compound	space group	case	functional	remark	net magnetic moment [μB per atom]
orthorhombic FeTaO4	F222	+0.8% [100] uniaxial strain	DFT-PBEsol	-	0.0
trigonal CdCo3O4	P3m1	-	PW91	not the ground state	1.1
TiSiCSn	Pmm2	-	DFT (LDA)	-	0.0
rhombohedral MnTe	R-3m	-	DFT-PBE	-	0.0
VNbO4	I-4m2	spins ferromagnetic	DFT-PBEsol	-	0.3
orthorhombic CdCoV2O7	Ima2	-	PBE+U	-	0.0
monoclinic VPtTe4	P2/m	-	DFT-r2SCAN	-	0.3
MnFeCo4Ni2	P3m1	+2% biaxial strain in the (0001) plane, other dimensions held	DFT (LDA)	-	1.0